According to HSE06, In on Hf's site near the interface of amorphous HfO2 on amorphous In3GaZn2O8 (0.7 Å into the amorphous HfO2 from interface 2, at a site bonded to 8 O, Fermi level at the VBM of amorphous In3GaZn2O8, against tetragonal In and hcp Hf) (remark: one site in one model; a hybrid's energy for a metal is a doubtful reference; not checked against measurements) has a formation energy (q = 0) of 8.02 eV and a formation energy (q = -1) of 8.98 eV.